We ran r²SCAN on LiCu₃TiSe₄ (P4̄3m, No. 215) and found that its direction-averaged hole mass mh (harmonic mean) is 0.636 m0.
When Cs2Rb3LiF6 (C2) is calculated with MS0 (remark: doubtful), the direction-averaged hole mass mh (harmonic mean) is 4.100 m0.
We ran PBEsol on ordered In₀.₂Ga₀.₂Al₀.₆N (R3m, No. 160) and found that its direction-averaged hole mass mh (harmonic mean) is 0.652 m0, its Voigt–Reuss–Hill shear modulus is 93.56 GPa, its aggregate Young's modulus Y (VRH) is 239.3 GPa, its single-crystal elastic constant C11 is 329.6 GPa and its single-crystal elastic constant C12 is 110.2 GPa.
We ran WC on ScPbIO₆ (P312, No. 149) and found that its direction-averaged hole mass mh (harmonic mean) is 0.592 m0.
When Ag₂CaSnCl₆ (R3, No. 146) is calculated with HSE06 (remark: doubtful), the direction-averaged hole mass mh (harmonic mean) is 3.869 m0.
We ran optB86b-vdW on ordered Cd₂Sn₀.₅Si₀.₅O₄ (F4̄3m, No. 216) (remark: doubtful) and found that its direction-averaged hole mass mh (harmonic mean) is 1.345 m0.
When ordered KTlSe₁.₅S₀.₅ (Fmm2, No. 42) is calculated with r²SCAN, the direction-averaged hole mass mh (harmonic mean) is 0.904 m0, the Γ-point frequency of the computational cell's topmost phonon branch is 261.5 1/cm and the mixing energy relative to KTlSe₂ and KTlS₂ in the I4/mcm structure is 3.600 meV atom⁻¹.
When ordered Zn₀.₂Cd₀.₈Se₀.₂Te₀.₈ (Imm2, No. 44) is calculated with AK13, the direction-averaged hole mass mh (harmonic mean) is 0.361 m0.